low-density amorphous structure of InGaZnO4 at 5.53 grams per cubic centimetre, In atom (bonded to 5 O; 3.74 Å from the defect) at interstitial H (charge -1; as a hydroxyl; nearest metals Ga at 2.4 Å, Ga at 2.5 Å, Zn at 2.5 Å, Zn at 2.7 Å and In at 2.9 Å) / r²SCAN (remark: not checked against measurements; a learned potential made the glass; metals trap two of the electrons, and in HSE06 such forms are almost never as stable as charge +1; includes a lasting rearrangement of the glass; without the cell's charged background, about 0.2 eV higher per unit of positive charge; with the core hole its sign may differ) / initial-state In 1s binding-energy shift (relative to its element's mean in the defect-free film): 0.32 eV / initial-state In 1s binding-energy shift (relative to the same atom without the defect): 0.29 eV